We ran r²SCAN on TlInCdGeSe4 (space group I222, orthorhombic) and found that its a-axis length is 6.745 Å, its b-axis lattice constant is 8.044 Å, its lattice constant c is 8.132 Å, its ρ is 6.173 g cm⁻³ and its mean nearest-neighbour (NN) spacing is 2.664 Å.
When a two-dimensional structure of As2Se3 (+2.4% equibiaxial in-plane strain) is calculated with MACE-MPA-0 (machine-learned potential) (remark: without LO-TO splitting), the top zone-centre optical mode is 255 cm-1.